Computed values

| formula | symmetry | system | method | remark | result |
|---|---|---|---|---|---|
| Sr4Ni | Cmce | - | r²SCAN+rVV10 | - | calculated band-gap energy 0.00 eV |
| bixbyite In2O3 | Ia-3 | Zn on the In site (Zn_In) | HSE06 | the host may rearrange around Zn_In(+1) | trap level Et − Ev (+1/0) 0.60 eV; trap depth Ec − Et (+1/0) 2.00 eV |